1. lithium zinc orthogermanate in Pc, no. 7: HSE06 calculated Eg^dir 5.09 eV, calculated electronic band gap Eg with SOC included 5.09 eV
2. TiMg2GeO6(0001) in R3, no. 146: r2SCAN surface energy γ 1.21 J/m²
3. Ag2ZnSiTe4 in I-4: r2SCAN volume per atom 29.9 Å^3/atom
4. Pt4B in P4/nmm, no. 129: r2SCAN ρ 18.87 g/cm^3, E_compound − E_competing phases 61 meV/atom, crystal binding energy relative to isolated atoms 5.91 eV per atom, D(EF) 0.54 per eV per atom
5. In2SCl4 in P-1, no. 2: r2SCAN+rVV10 ρ 3.76 g/cm^3, E_compound − E_competing phases 8 meV/atom, crystal binding energy relative to isolated atoms 3.24 eV per atom
6. Ru2Si in P-62m, no. 189: r2SCAN compression modulus 266 GPa
7. ordered Na0.5Li0.5BiO3 in R3, no. 146: HSE06 calculated Eg^dir 3.04 eV, calculated electronic band gap Eg with SOC included 2.94 eV, ρ 6.45 g/cm^3, E_compound − E_competing phases 37 meV/atom
8. Zr2Y in P6/mmm, no. 191: r2SCAN calculated energy gap 0.00 eV
9. lithium metavanadate in C2/c, no. 15: r2SCAN magnetic moment per atom 0.00 μ_B/atom
10. magnesium hexafluorostannate in P-31c, no. 163: r2SCAN+rVV10 formation energy -3.21 eV per atom
11. Zn2MgRb2Si2H10 in P-1, no. 2: r2SCANh volume per atom 15.6 Å^3/atom
12. IrPd6Au2Zn9 in Cmmm, (110) surface: r2SCAN work function 4.22 eV
13. W10Ta7NaSb2 in P4/mmm, no. 123: r2SCAN volume per atom 17.8 Å^3/atom
14. Y5Ge4(001) in Cmce, no. 64: r2SCAN surface energy γ 1.10 J/m²
15. Au3Co2Nb3 in P4/mmm, no. 123: r2SCAN shear modulus 44 GPa, modulus of elasticity 121 GPa
16. Cu12Sb3AsS16 in Amm2, no. 38: r2SCAN volume per atom 19.1 Å^3/atom
17. AlCd2Cu3 in P4132, no. 213, slab: large: r2SCAN (remark: −0.52 eV and −0.82 eV on other faces) hydrogen adsorption energy calculated with the r²SCAN functional -0.11 eV
18. bismuth sesquioxide in C2, no. 5: HSE06 magnetic moment per atom 0.00 μ_B/atom
19. Ga7In6CuAg14O28 in P-3, no. 147: r2SCANh calculated energy gap 1.26 eV
20. Hf4Tl2N3(0001) in R-3m, no. 166: r2SCAN (remark: on (0001), next to Tl) Ea(H2(g) dissociative adsorption, r2SCAN) 1.12 eV, transition-state (TS) energy for H2 splitting at the r2SCAN level 1.12 eV, dissociative chemisorption energy of H2 with fragments on neighbouring sites at the r²SCAN level 0.60 eV
21. Ti4Rb18O17 in P-1, no. 2: r2SCAN ρ 3.77 g/cm^3, E_compound − E_competing phases 12 meV/atom, crystal binding energy relative to isolated atoms 4.18 eV per atom
22. WTa6N7 in P-6, no. 174: r2SCAN formation energy -1.18 eV per atom
23. Ga2CaSiO6 in P21/c, no. 14: r2SCAN formation energy -2.67 eV per atom
24. Bi4Sn2Pt3Rh3 in P-3m1, no. 164: r2SCAN+rVV10 ρ 13.08 g/cm^3, E_compound − E_competing phases 15 meV/atom, crystal binding energy relative to isolated atoms 4.75 eV per atom, D(EF) 0.49 per eV per atom